Relaxed structures from a DFT study of Mn on Al's site in AlAs (F-43m)

They can include metastable forms and reference structures, such as a clean host or a free molecule. Learned potentials proposed many of the starting structures, and made any amorphous part.

A periodic cell (Al127As128Mn, charge -1, net moment 5 μB), relaxed in r2SCAN:
256
Lattice="-11.3574 11.3574 11.3574 11.3574 -11.3574 11.3574 11.3574 11.3574 -11.3574" pbc="T T T"
Al 11.384 8.521 -8.52
Al 8.52 11.385 -8.52
As 7.101 7.101 -7.101
As 12.777 7.084 -7.084
As 9.939 9.939 -7.108
As 7.084 12.777 -7.084
Al 5.682 5.683 -5.682
Al 11.36 5.672 -5.672
Al 8.525 8.526 -5.687
Al 5.672 11.36 -5.672
As 7.101 4.262 -4.261
As 12.777 4.252 -4.252
As 4.261 7.101 -4.261
As 9.937 7.1 -4.261
As 7.099 9.938 -4.261
As 4.252 12.777 -4.252
Al 5.676 2.843 -2.843
Al 11.357 2.836 -2.835
Al 17.045 2.832 -2.831
Al 2.842 5.677 -2.843
Al 8.519 5.682 -2.841
Al 14.198 5.676 -2.837
Al 5.681 8.52 -2.841
Al 11.358 8.519 -2.843
Al 2.835 11.357 -2.835
Al 8.518 11.359 -2.843
Al 5.675 14.199 -2.837
Al 2.831 17.045 -2.831
As 1.449 1.449 -1.449
As 7.093 1.42 -1.419
As 12.779 1.418 -1.417
As 18.466 1.418 -1.418
As 4.273 4.273 -1.42
As 9.936 4.259 -1.419
As 15.618 4.258 -1.419
As 1.419 7.094 -1.419
As 7.104 7.105 -1.42
As 12.776 7.099 -1.42
As 4.258 9.937 -1.419
As 9.939 9.94 -1.421
As 1.417 12.779 -1.417
As 7.098 12.777 -1.42
As 4.257 15.618 -1.419
As 1.418 18.466 -1.418
Mn -0.001 0 0.001
Al 5.665 0 0
Al 11.357 0 0
Al 17.048 0 0
Al 2.836 2.837 -0.027
Al 8.513 2.838 -0.001
Al 14.2 2.838 0.002
Al -0.001 5.666 0
Al 5.684 5.685 -0.003
Al 11.357 5.679 0
Al 2.838 8.514 -0.001
Al 8.521 8.522 0
Al -0.001 11.357 0
Al 5.678 11.357 0
Al 2.838 14.201 0.002
Al -0.001 17.049 0
As 1.449 -1.449 1.45
As 7.093 -1.42 1.42
As 12.779 -1.418 1.418
As 18.466 -1.418 1.419
As -1.45 1.449 1.45
As 4.248 1.418 1.419
As 9.935 1.418 1.418
As 15.62 1.42 1.42
As 1.418 4.248 1.419
As 7.096 4.258 1.42
As 12.777 4.259 1.42
As -1.42 7.094 1.42
As 4.257 7.096 1.42
As 9.937 7.099 1.421
As 1.417 9.936 1.418
As 7.098 9.938 1.421
As -1.418 12.779 1.418
As 4.258 12.778 1.42
As 1.419 15.621 1.42
As -1.419 18.466 1.419
Al 5.677 -2.843 2.843
Al 11.357 -2.836 2.836
Al 17.045 -2.832 2.832
Al 2.836 -0.027 2.837
Al 8.513 -0.002 2.839
Al 14.2 0.002 2.839
Al -0.028 2.837 2.837
Al 5.669 2.832 2.832
Al 11.357 2.835 2.836
Al 17.037 2.843 2.844
Al -2.844 5.677 2.844
Al 2.831 5.67 2.832
Al 8.515 5.676 2.838
Al 14.194 5.681 2.842
Al -0.002 8.514 2.839
Al 5.675 8.516 2.838
Al 11.355 8.519 2.844
Al -2.836 11.357 2.836
Al 2.835 11.357 2.836
Al 8.518 11.356 2.844
Al 0.001 14.201 2.839
Al 5.681 14.195 2.842
Al -2.832 17.045 2.832
Al 2.842 17.038 2.843
As 1.418 1.418 4.249
As 7.101 -4.262 4.262
As 12.777 -4.253 4.253
As 4.273 -1.42 4.274
As 9.936 -1.419 4.259
As 15.618 -1.42 4.258
As 7.096 1.419 4.258
As 12.777 1.419 4.259
As -1.421 4.273 4.274
As 4.255 4.256 4.256
As 9.937 4.252 4.253
As 15.613 4.262 4.262
As -4.262 7.101 4.262
As 1.419 7.096 4.258
As 7.095 7.096 4.256
As 12.776 7.1 4.261
As -1.42 9.937 4.259
As 4.252 9.937 4.253
As 9.937 9.938 4.264
As -4.253 12.777 4.253
As 1.419 12.778 4.259
As 7.099 12.777 4.261
As -1.42 15.618 4.258
As 4.261 15.613 4.262
Al 5.682 -5.683 5.683
Al 11.36 -5.672 5.673
Al 2.842 -2.843 5.677
Al 8.519 -2.842 5.682
Al 14.198 -2.838 5.676
Al -0.001 0 5.666
Al 5.685 -0.003 5.685
Al 11.357 0 5.679
Al -2.844 2.843 5.678
Al 2.831 2.832 5.67
Al 8.515 2.838 5.676
Al 14.194 2.841 5.682
Al -5.683 5.683 5.683
Al -0.004 5.685 5.685
Al 5.674 5.675 5.675
Al 11.354 5.672 5.673
Al -2.842 8.52 5.682
Al 2.837 8.516 5.676
Al 8.514 8.514 5.681
Al -5.673 11.36 5.673
Al -0.001 11.357 5.679
Al 5.672 11.354 5.673
Al -2.838 14.199 5.676
Al 2.841 14.195 5.682
As 7.101 -7.101 7.102
As 12.777 -7.084 7.085
As 4.261 -4.262 7.102
As 9.937 -4.261 7.1
As 1.419 -1.42 7.094
As 7.104 -1.42 7.105
As 12.776 -1.421 7.099
As -1.42 1.419 7.094
As 4.257 1.419 7.097
As 9.938 1.421 7.099
As -4.262 4.262 7.102
As 1.419 4.258 7.097
As 7.095 4.256 7.096
As 12.776 4.261 7.1
As -7.102 7.101 7.102
As -1.421 7.105 7.105
As 4.255 7.096 7.096
As 9.937 7.084 7.085
As -4.262 9.938 7.1
As 1.42 9.938 7.099
As 7.084 9.937 7.085
As -7.085 12.777 7.085
As -1.421 12.777 7.099
As 4.261 12.777 7.1
Al 11.384 -8.521 8.521
Al 8.525 -5.688 8.526
Al 5.681 -2.842 8.52
Al 11.358 -2.844 8.519
Al 2.838 -0.002 8.514
Al 8.521 0 8.522
Al -0.002 2.838 8.514
Al 5.675 2.837 8.516
Al 11.355 2.844 8.519
Al -2.842 5.681 8.52
Al 2.837 5.676 8.516
Al 8.514 5.68 8.515
Al -5.688 8.526 8.526
Al -0.001 8.522 8.522
Al 5.68 8.514 8.515
Al 11.329 8.521 8.521
Al 8.52 11.33 8.521
Al -8.521 11.385 8.521
Al -2.844 11.359 8.519
Al 2.843 11.356 8.519
As 9.939 -7.109 9.94
As 7.099 -4.261 9.938
As 4.258 -1.419 9.937
As 9.939 -1.422 9.94
As 1.417 1.417 9.936
As 7.098 1.42 9.938
As -1.42 4.259 9.937
As 4.252 4.252 9.938
As 9.937 4.263 9.938
As -4.262 7.1 9.938
As 1.42 7.099 9.938
As 7.084 7.084 9.938
As -7.109 9.939 9.94
As -1.422 9.94 9.94
As 4.263 9.938 9.938
As 9.908 9.908 9.909
Al 8.52 8.521 11.33
Al 8.52 -8.521 11.385
Al 5.672 -5.672 11.361
Al 2.835 -2.836 11.358
Al 8.518 -2.844 11.359
Al -0.001 0 11.358
Al 5.678 0 11.358
Al -2.836 2.835 11.358
Al 2.835 2.835 11.358
Al 8.518 2.844 11.356
Al -5.673 5.672 11.361
Al -0.001 5.679 11.358
Al 5.672 5.672 11.355
Al -8.521 8.521 11.385
Al -2.844 8.519 11.359
Al 2.843 8.519 11.356
As 7.084 -7.084 12.778
As 4.252 -4.252 12.778
As 1.417 -1.418 12.78
As 7.098 -1.421 12.777
As -1.418 1.418 12.78
As 4.258 1.419 12.778
As -4.253 4.252 12.778
As 1.419 4.259 12.778
As 7.099 4.261 12.777
As -7.085 7.084 12.778
As -1.421 7.099 12.777
As 4.26 7.099 12.777
Al 5.675 -2.838 14.199
Al 2.838 0.002 14.201
Al 0.001 2.838 14.201
Al 5.681 2.841 14.195
Al -2.838 5.676 14.199
Al 2.841 5.681 14.195
As 4.257 -1.42 15.619
As 1.419 1.42 15.621
As -1.42 4.258 15.619
As 4.261 4.262 15.614
Al 2.831 -2.832 17.046
Al -0.001 0 17.049
Al -2.832 2.832 17.046
Al 2.842 2.843 17.038
As 1.418 -1.418 18.467
As -1.419 1.418 18.467
